## Cd4SSe3 (space group P3m1), Ag substituting for Cd (site 3 of 8), 1 in 24
r2SCAN+rVV10 results
remark: doubtful: the moment doesn't fit the electron count, so bands are partly filled on this k-mesh
total spin moment m$_{s}$ of the cell: 0.505 μ_B
largest local magnetic moment (spin contribution): 0.078 μ_B

## CaMn$_{2}$As$_{2}$ (space group P-3m1, No. 164), Te on the As site, site fraction 1/12
LDA results
remark: doubtful
total spin moment m$_{s}$ of the cell: 0.050 μ_B
largest local magnetic moment (spin contribution): 4.297 μ_B

## SrFe$_{2}$OSe$_{2}$ (space group Pmmn, No. 59), P on the Se site, site fraction 1/8
r2SCAN+rVV10 results
remark: not the ground state
total spin moment m$_{s}$ of the cell: 32.95 μ_B
largest local magnetic moment (spin contribution): 3.396 μ_B

## CuBS$_{2}$ (space group I-42d, No. 122), Mo on the Cu site, site fraction 1/10
r2SCAN results
total spin moment m$_{s}$ of the cell: 1 μ_B
largest local magnetic moment (spin contribution): 0.437 μ_B

## MgCd3S2Se2 (space group Amm2), Sb substituting for Se, 1 in 8
PBEsol results
remark: doubtful
total spin moment m$_{s}$ of the cell: 0.300 μ_B
largest local magnetic moment (spin contribution): 0.078 μ_B

## high-pressure clinoenstatite (MgSiO3) (space group C2/c), Sb substituting for Si, 12.5% Sb
WC results
total spin moment m$_{s}$ of the cell: 1 μ_B
largest local magnetic moment (spin contribution): 0.290 μ_B

## ordered InAs$_{0.875}$Sb$_{0.125}$ (space group P-4m2, No. 115), Ti on the In site (next to 3 As and 1 Sb), site fraction 1/16
r2SCAN results
total spin moment m$_{s}$ of the cell: 0.926 μ_B
largest local magnetic moment (spin contribution): 0.813 μ_B

## magnesium peroxide (space group Pa-3, No. 205), B on the O site, dopant: B, 3.12%
LAK results
total spin moment m$_{s}$ of the cell: 1 μ_B
largest local magnetic moment (spin contribution): 0.137 μ_B

## ordered In$_{1.5}$Al$_{0.5}$Se$_{3}$ (space group Cm, No. 8), Hg on the In site (4-fold site), site fraction 1/12
r2SCAN+rVV10 results
remark: doubtful
total spin moment m$_{s}$ of the cell: 1 μ_B

## Mn$_{2}$Cr$_{3}$GaS$_{8}$ (space group R-3m, No. 166), neutral Cr-on-Mn antisite defect, simulation box of 28 atoms
HSE06 results
total spin moment m$_{s}$ of the cell: 1 μ_B
largest local magnetic moment (spin contribution): 4.347 μ_B

## wolframite-type ScTaO4 (space group P2/c), Te substituting for Sc, 1 in 8
PBEsol results
total spin moment m$_{s}$ of the cell: 1 μ_B
largest local magnetic moment (spin contribution): 0.216 μ_B

## CuAu-ordered copper aluminum sulfide, Co on the Cu site, site fraction 1/16
PBEsol+SOC results
total spin moment m$_{s}$ of the cell: 1.998 μ_B
largest local magnetic moment (spin contribution): 1.633 μ_B
max. abs. orbital moment on a single atom: 0.019 μ_B

## Mg2SiO4 (space group P-3m1), Nb substituting for Si, 1 in 6
PBEsol results
total spin moment m$_{s}$ of the cell: 1 μ_B
largest local magnetic moment (spin contribution): 0.458 μ_B

## BaCdP2O7 (space group P-1), Cs substituting for Ba, 1 in 4
PBEsol results
total spin moment m$_{s}$ of the cell: 1 μ_B
largest local magnetic moment (spin contribution): 0.139 μ_B

## tetragonal lanthanum niobate, Ru on the Nb site, site fraction 1/8
r2SCAN results
total spin moment m$_{s}$ of the cell: 1 μ_B
largest local magnetic moment (spin contribution): 0.518 μ_B

## ordered InP$_{0.5}$As$_{0.5}$ (space group Pmm2, No. 25), neutral P monovacancy (site 2 of 3), simulation box of 32 atoms
optB88-vdW results
remark: doubtful
total spin moment m$_{s}$ of the cell: 0.003 μ_B
largest local magnetic moment (spin contribution): 0.000 μ_B

## In$_{2}$Se$_{5}$ (space group I4/m, No. 87), neutral Se monovacancy (4-fold site), simulation box of 28 atoms
mBEEF results
total spin moment m$_{s}$ of the cell: 1.999 μ_B
largest local magnetic moment (spin contribution): 0.269 μ_B

## CuAl2-type iron digermanide, Au on the Ge site, site fraction 1/16
r2SCAN results
remark: doubtful
total spin moment m$_{s}$ of the cell: 14.44 μ_B

## CsSbCl6 (space group R-3), neutral Cs vacancy, 32-atom cell
WC results
total spin moment m$_{s}$ of the cell: 0.969 μ_B
largest local magnetic moment (spin contribution): 0.023 μ_B

## Ge$_{2}$N$_{2}$O (space group Cm, No. 8), Ta on the Ge site, site fraction 1/12
LAK results
total spin moment m$_{s}$ of the cell: 1 μ_B
largest local magnetic moment (spin contribution): 0.630 μ_B

## Cd$_{3}$Zn$_{4}$S$_{4}$Se$_{3}$ (space group R3m, No. 160), neutral Cd monovacancy (site 3 of 3), simulation box of 42 atoms
PBEsol results
remark: doubtful: the moment doesn't fit the electron count, so bands are partly filled on this k-mesh
total spin moment m$_{s}$ of the cell: 0.644 μ_B
largest local magnetic moment (spin contribution): 0.089 μ_B

## CsRbZn$_{2}$P$_{2}$ (space group P-3m1, No. 164), Ba on the Cs site, site fraction 1/4
LDA results
remark: doubtful
total spin moment m$_{s}$ of the cell: 0.000 μ_B
largest local magnetic moment (spin contribution): 0.000 μ_B

## AuInCr$_{4}$S$_{8}$ (space group F-43m, No. 216), neutral In-on-Cr antisite defect, simulation box of 28 atoms
r2SCAN results
total spin moment m$_{s}$ of the cell: 21 μ_B
largest local magnetic moment (spin contribution): 2.906 μ_B

## Ti3Al (space group P63/mmc), Cu substituting for Al, 1 in 12
TM results
remark: doubtful: the moment doesn't fit the electron count, so bands are partly filled on this k-mesh
total spin moment m$_{s}$ of the cell: 1.672 μ_B
largest local magnetic moment (spin contribution): 0.115 μ_B